We ran r²SCAN on an O atom (bonded to 2 In and 1 Ga at 1.86 to 2.21 Å) in amorphous InGaZnO4 of low density (4.75 g/cm³) (defect-free, quenched sample 8) (remark: such values missed their lab check; a learned potential made the glass) and found that its oxygen-17 quadrupolar coupling C_Q is 5.02 MHz and its asymmetry parameter of the nuclear quadrupole interaction is 0.42.